Calculations on La2GeBr2 [No. 164] with rev-vdW-DF2 yield an elastic stiffness constant C33 of 25.34 GPa, an elastic stiffness constant C44 of 12.46 GPa and an isotropic Poisson ratio (VRH) of 0.255.
With DFT-LDA, we obtain for PdPtCo2 [No. 123] (-1% uniaxial deformation along [001]) a total magnetic moment per atom of 1.08 μB per atom.
With PET-OMat-S+D3(BJ) (machine-learned potential), we obtain for HfYNO2 [No. 24] (external pressure of 20 GPa) a volume per atom of 11.9 Å3/atom.
Calculations on Zn6S5Te [No. 146] with B3LYP yield a theoretical smallest valence-to-conduction band gap at the same k-point of 3.133 eV.
With GGA-PBEsol, we obtain for TiNiAl [P63/mmc] a heat of formation of -0.52 eV/atom.
With r²SCAN, we obtain for HfCrF6 [No. 139] (ferromagnetic order) a total magnetic moment per atom of 0.50 μB per atom.
Calculations on C6Al2Cl10N2Se4 [No. 2] with r²SCAN+rVV10 yield a theoretical bandgap energy of 0.76 eV.
Calculations on Ga2SeSTe [No. 9] (+3% shear deformation between [010] and [001]) with B1WC yield a theoretical bandgap energy of 2.74 eV.
Calculations on La2SnCl2 [R-3m] with CAM-B3LYP yield a theoretical smallest valence-to-conduction band gap at the same k-point of 3.677 eV.
With GGA-PBEsol, we obtain for AuZn2 [Immm] (on the lattice of AuAg2) a mean distance to the closest neighbouring atom of 2.864 Å and an average of the 12 shortest interatomic distances from the Zn site of 2.869 Å.
Calculations on VSrI4 [No. 10] with r²SCAN+D3(BJ) (remark: doubtful) yield an electron band mass of 1.22 m₀.
With MACE-MPA-0 (machine-learned potential), we obtain for Y2Zn3O6 [No. 160] a bulk modulus B of 122 GPa.